Computed values

Crystal  Method  Shortest interfacial contact distance [Å]  Potential step due to the interface dipole [eV]
monoclinic NbSb2 (20-1)/monoclinic Sb2AsS2 (20-1) interface  r2SCAN+rVV10  3.19  0.358